{"formula": "Ag3AuGa20S32", "sg": "I-42m", "xc": "HSE06", "magnetization M [μ_B/atom]": 0.00}